Simulation summary

With r2SCAN, we obtain for hexagonal BeCrLa₃S₇ (P6₃) a net magnetic moment of 0.00 μB/atom.
With r2SCAN, we obtain for the (110) surface of Cu2BS3 (Cmc21) a surface energy of 0.34 J/m2.
With r2SCAN+rVV10, we obtain for tetragonal CdHg₂Se₂Te (I4̄m2) a volume of 30.6 Å³/atom.
With r2SCAN+U, we obtain for monoclinic O₅SbV (C2/c) a computed band gap of 2.40 eV.
With G0W0@r2SCAN, we obtain for trigonal SbSe₂ (P3̄m1) a narrowing of the bands at the Fermi level by G0W0 from r2SCAN of -2 %, an occupied bandwidth by G0W0 from r2SCAN of 5.98 eV and a quasiparticle weight Z at the Fermi level by G0W0 from r2SCAN of 0.683.
Calculations on cubic F₃MgRb with rev-vdW-DF2 yield a computed band gap of 7.16 eV.
With HSE06, we obtain for monoclinic Ag₂CdSSnTe₃ (Cm) a computed band gap of 0.66 eV.
With r2SCAN, we obtain for InSb4Te7 (P-3m1) a root-mean-square Fermi velocity of 3.14 10⁵ m/s, a plasma frequency along a of 1.64 eV, a plasma frequency along b of 1.64 eV, a plasma frequency along c of 1.46 eV and a mean plasma frequency within the layers in r2SCAN of 1.64 eV.
With the bands' velocities (r2SCAN, with PBEsol's spin-orbit correction), we obtain for hexagonal GaSb₃Ti₅ (P6₃/mcm) a plasma energy in r2SCAN, with any correction for spin-orbit coupling of 1.84 eV.
With r2SCAN, we obtain for the (111) surface of Mg3N2 (Ia-3) an ionization energy of 3.51 eV.
Calculations on orthorhombic CdCuMg₁₄O₁₆ (Pmmm) with r2SCAN+U yield a density of 4.17 g/cm³ and an energy above competing phases of 37 meV/atom.
Calculations on orthorhombic Ag₃MgSc₄ (Pmmm) with r2SCAN yield a resistivity at 300 K of a square wire 8 nm wide in r2SCAN, with any correction for spin-orbit coupling of 39.5 μΩ cm, a Drude lifetime of the electrons at 300 K of 8.8 fs, a phonon-limited resistivity at 77 K by Ziman's formula in r2SCAN, with any correction for spin-orbit coupling of 7.40 μΩ cm, a plasma energy in r2SCAN of 3.79 eV, a rise of the phonon-limited resistivity with temperature at 300 K in r2SCAN, with any correction for spin-orbit coupling of 0.353 % per K and a ratio of the highest to the lowest resistivity by direction in r2SCAN, with any correction for spin-orbit coupling of 1.41.